Computed values

Calculations on one impact of a neutral 6.8 eV Xe atom on pristine Pt(111) (angle to normal: 45°, impact parameters: 1.59 Å and 1.69 Å (two top-layer Pt atoms), slab temperature: 0 K, depth origin: topmost host atom, positive downward) with r2SCAN molecular dynamics (remark: one trajectory, not a mean) yield a projectile depth at 1.3 fs of -4.24 Å, a projectile depth at 24 fs of -3.72 Å, a projectile depth at 44.4 fs of -3.26 Å, a projectile depth at 64.9 fs of -2.80 Å, a projectile depth at 85.8 fs of -2.35 Å and a projectile depth at 108.6 fs of -1.96 Å.
Calculations on one impact of a neutral 35 eV Ar atom on (2×1)-reconstructed silicon (100) surface with one chlorine atom bonded to each dimer atom (incident along the normal, aimed at a point 0.1 Å from the highest Si atom, on a line that passes 0.75 Å from Cl 1.9 Å above the top and 0.10 Å from Si at the top, slab at 0 K, depths below the host's highest atom, negative above it) with r2SCAN molecular dynamics (remark: one trajectory, not a mean) yield a projectile depth at 31.4 fs of -2.47 Å, a projectile depth at 41.3 fs of -2.11 Å, a projectile depth at 83.2 fs of -1.33 Å, a projectile depth at 155.2 fs of -1.49 Å, a projectile depth at 215.2 fs of -2.48 Å and a projectile depth at 269 fs of -3.68 Å.
With r2SCAN molecular dynamics, we obtain for one impact of a neutral 15 eV He atom on pristine W(100) (incidence along the surface normal, impact parameter 0.77 Å with respect to first-layer W and 1.23 Å with respect to W at 1.5 Å depth, surface temperature 0 K, depth counted downward from the top host atom) (remark: one trajectory, not a mean) a projectile depth at 16.9 fs of -0.69 Å, a projectile depth at 22.3 fs of -0.88 Å, a projectile depth at 28 fs of -1.82 Å, a projectile depth at 30.5 fs of -2.39 Å and a projectile depth at 35.5 fs of -3.52 Å.